First-principles data

Formula	Space group	Theory	Remark	ΔHf [eV atom⁻¹]
AuGaOS	P2_1/c, no. 14	WC	doubtful: it includes the strain energy of another functional's geometry	-0.84